First-principles data

crystal, system, theory, remark, enthalpy change from the free reactants at 298 K [kJ/mol]
association complex formed by InH₂(CH₃) and AlH₃ in the gas phase before they exchange ligands to yield InH₃ and AlH₂(CH₃), singlet state, r²SCAN-D4//ωB97X-D3(BJ), not checked against measurements, -130.7
gas-phase adduct of HfF₄ with CH₃SH preceding protonolysis to Hf(CH₃S)F₃ and HF, singlet state, r²SCAN-D4//ωB97X-D3(BJ), not checked against measurements, -60.2
intermediate of the gas-phase ligand exchange Ir(Me-amd)(CO)2 + SiH3N(CH3)2 → Ir(N(CH3)2)(CO)2 + SiH3N(C(CH3)(NCH3))(CH3), "singlet, with both the old and the new bonds; Me-amd: N,N'-dimethylacetamidinate", PW6B95-D3(BJ)//ωB97X-D3(BJ), not checked against measurements, -7.6
the reactant complex of the gas-phase oxidative addition Rh(Me-amd)(CO)2 + SiH2Cl2 → RhH(Me-amd)(SiHCl2)(CO)2, "singlet; Me-amd: N,N'-dimethylacetamidinate", ωB97M-V//ωB97X-D3(BJ), not checked against measurements, -29.6
reactant complex of the gas-phase reaction Ru(C2H5)Cp(CO)2 + Si(NH2)(OSiH3)3 → Ru(NH2)Cp(CO)2 + Si(OSiH3)3(CH2CH3), singlet; second reactant: a molecular model of an amino group on oxide; surface modeled: silicon oxynitride, PW6B95-D3(BJ)//ωB97X-D3(BJ), not checked against measurements, -30.5
the reactant complex of the gas-phase abstraction Cu(P(CH3)3)Cp + O → Cu(P(CH2)(CH3)2)Cp + OH, triplet, r²SCAN-D4//ωB97X-D3(BJ), not checked against measurements, -183.8
Pt(CH₃)₂(CO)···SiH₂Cl₂ precursor complex on the gas-phase oxidative-addition pathway to PtH(SiHCl₂)(CH₃)₂(CO), singlet state, ωB97M-V//ωB97X-D3(BJ), not checked against measurements, -49.0
prereactive complex in the gas-phase abstraction reaction of Pt(CH₃)₂(CO)₂ with OH forming Pt(CH₂)(CH₃)(CO)₂ and H₂O, in the doublet electronic state, PW6B95-D3(BJ)//ωB97X-D3(BJ), not checked against measurements, -48.0
the reactant complex of the gas-phase abstraction Ni(tmeda)Cl2 + O → Ni(CH3N(CH2)CH2CH2N(CH3)CH3)Cl2 + OH, triplet; tmeda: tetramethylethylenediamine, ωB97M-V//ωB97X-D3(BJ), not checked against measurements; spin-contaminated, -66.4
gas-phase adduct of MoO(OH)₂Cl₂ with H₂O preceding protonolysis to MoO(OH)₃Cl and HCl, singlet state, r²SCAN-D4//ωB97X-D3(BJ), not checked against measurements, -40.9
prereactive complex in the gas-phase abstraction reaction of Ta(CH₃O)₅ with OH forming Ta(CH₃O)₄(HCHO) and H₂O, in the doublet electronic state, ωB97M-V//ωB97X-D3(BJ), not checked against measurements, -94.7
gas-phase adduct of Zn(C₂H₅)(NH₂) with NH₃ preceding protonolysis to Zn(NH₂)₂ and C₂H₆, singlet state, ωB97M-V//ωB97X-D3(BJ), not checked against measurements, -42.7
product complex of the gas-phase ligand exchange WOF4 + Al(N(CH3)2)3 → WO(N(CH3)2)F3 + Al(N(CH3)2)2F, singlet state, r²SCAN-D4//ωB97X-D3(BJ), not checked against measurements, -218.1
reactant complex of the gas-phase abstraction Ti(CH3CH(CH3)O)4 + CH3 → Ti(CH3CH(CH3)O)3(CH3C(CH3)O) + CH4, in the doublet electronic state, PBE0-D3(BJ)//ωB97X-D3(BJ), not checked against measurements, -7.2
the reactant complex of the gas-phase oxidative addition CuCp + HI → CuHCpI, singlet, PW6B95-D3(BJ)//ωB97X-D3(BJ), not checked against measurements, -86.6
the product complex of the gas-phase protolysis MoHCp(CO)3 + HCl → MoHCl(CO)3 + CpH, singlet, PW6B95-D3(BJ)//ωB97X-D3(BJ), not checked against measurements, 59.9